{"compound": "OsTe3 (100)", "space_group": "Pnnm, orthorhombic", "method": "r2SCAN+rVV10", "E_vac − EF [eV]": 4.72}
{"compound": "LiZrSe2 (001)", "space_group": "I41/amd, tetragonal", "method": "r2SCAN", "E_vac − EF [eV]": 3.73}
{"compound": "Ta3Sb (310)", "space_group": "Pm-3n, cubic", "method": "PBEsol", "E_vac − EF [eV]": 4.10}
{"compound": "Ta3Re2B2 (010)", "space_group": "Cmmm, orthorhombic", "method": "r2SCAN", "E_vac − EF [eV]": 5.02}